orthorhombic TiCrAs2 (Pmc2_1) by r2SCAN (remark: doubtful) → magnetic moment 0.77 μB per atom
Cu2Te2Se (C2/m) by PBEsol → formation energy 0.00 eV per atom